DFT results

HSE06 on r2SCAN geometries gives a Ga atom (neighbours O at 1.81, 1.82 and 1.86 Å; nearest metal Ga at 2.85 Å; 1.35 Å from the defect) at an O vacancy with one H 3.4 Å away (charge 0; as H on metal; the missing O was bonded to 2 Ga and 1 Zn; the metals nearest to the vacant site are Ga at 1.3 Å, Ga at 2.0 Å, Zn at 2.6 Å, Zn at 3.1 Å and Zn at 3.4 Å) in a-InGaZnO (In:Ga:Zn = 1:1:2) (remark: not checked against measurements; a learned potential made the glass; this method's Ga and In couplings were 30 to 70% too small in two measured radicals; the isotropic part lacks core polarization; this form is never the stable one in HSE06) an A_iso(⁶⁹Ga) of 377 MHz, a principal hyperfine parameter A_ii(⁶⁹Ga), smallest by absolute value of 330 MHz, a principal value of A(⁶⁹Ga) with the second-largest magnitude of 334 MHz and a ⁶⁹Ga hyperfine principal value (largest in magnitude) of 467 MHz.